{"formula": "MgSi", "sg": "P21/m", "case": "(012) surface", "xc": "r2SCAN", "work function [eV]": 4.20}
{"formula": "Mo₃Sb₅Te₂ (211)", "sg": "No. 139", "xc": "r2SCAN+rVV10", "work function [eV]": 4.63}
{"formula": "Cs₂Ag (10-1)", "sg": "No. 11", "xc": "r2SCAN", "work function [eV]": 1.79}
{"formula": "Pd₃Zn₂ (010)", "sg": "No. 65", "xc": "r2SCAN", "work function [eV]": 4.62}
{"formula": "CaAg₂Si₂ (101)", "sg": "No. 139", "xc": "r2SCAN", "work function [eV]": 2.81}
{"formula": "Pt₂BeGa₂ (02-21)", "sg": "No. 164", "xc": "PBEsol", "work function [eV]": 4.55}
{"formula": "FeNi₂ (100)", "sg": "No. 65", "xc": "r2SCAN", "work function [eV]": 4.74}
{"formula": "SrNi₂Ge (10-13)", "sg": "No. 194", "case": "no spin", "xc": "r2SCAN", "work function [eV]": 3.37}
{"formula": "W₂MoTc (211)", "sg": "No. 225", "xc": "PBEsol", "work function [eV]": 4.40}
{"formula": "CoGaAl₂ (110)", "sg": "No. 63", "xc": "r2SCAN", "work function [eV]": 4.36}
{"formula": "Na₂In₃Ge₃ (10-10)", "sg": "No. 185", "xc": "r2SCAN", "work function [eV]": 3.85}
{"formula": "Dy2Ir3Al", "sg": "R-3m", "case": "(01-15) surface", "xc": "r2SCAN", "work function [eV]": 3.73}
{"formula": "Zr5Mo", "sg": "C2/m", "case": "(111) surface", "xc": "r2SCAN", "work function [eV]": 3.53}
{"formula": "Hf₅ON₄ (110)", "sg": "No. 87", "xc": "r2SCAN", "work function [eV]": 3.20}
{"formula": "WRe₂C₂ (10-15)", "sg": "No. 194", "xc": "r2SCAN", "work function [eV]": 4.69}
{"formula": "Na₇Ca₂Pd (101)", "sg": "No. 63", "xc": "r2SCAN", "work function [eV]": 2.92}